Crystal & Symmetry & Functional & Highest polar LO phonon frequency [1/cm] \\
\hline
AlLiB2O5 & C2/c, monoclinic & r²SCAN & 1563 \\
TlAsF6 & R-3, rhombohedral & r²SCAN & 719 \\
In2Zn2O5 & R3m, rhombohedral & r²SCAN & 728 \\
Ruddlesden-Popper Mn2K3F7 & - & r²SCAN+U and HSE06 & 496 \\
NiGeS & Pca2_1, orthorhombic & r²SCAN & 381 \\
YCo(CN)6 & P63/mmc & r²SCAN & 2232 \\
UCdO4 & Cmmm, orthorhombic & r²SCAN & 795 \\
ZrSnS4 & C2/m & r²SCAN and r²SCAN+rVV10 & 352 \\
MnRb4Br6 & R-3c, rhombohedral & r²SCAN+U+rVV10 and HSE06 & 175 \\
NbNaKOF5 & P4/nmm, tetragonal & r²SCAN & 1012 \\
BaMo2O16P4 & P2_1/c, monoclinic & r²SCAN+U and HSE06 & 1301 \\
BaCa2Te3 & P-3m1 & r²SCAN and r²SCAN+rVV10 & 211 \\
monoclinic double perovskite NbYSr2O6 & - & r²SCAN & 706 \\
CoCuO2 delafossite & - & r²SCAN+U & 766 \\
PbRb3Cl5 & Pnma, orthorhombic & r²SCAN and r²SCAN+rVV10 & 225 \\
V2S3O12 & C2/c, monoclinic & r²SCAN+U and HSE06 & 1376 \\